Simulation summary

| formula | symmetry | case | functional | remark | binding energy (positive if they attract) (Fermi level at the host's own trapped hole's level) [eV] |
|---|---|---|---|---|---|
| monoclinic HfO2 | P21/c, No. 14 | Ba atom occupying a Hf lattice site neighboring a Ba atom occupying a Hf lattice site | HSE06 | a lower state of Ba_Hf–Ba_Hf(+1) may be missing; the host may rearrange around Ba_Hf(+1); a lower state of Ba_Hf(+1) may be missing | 1.33 |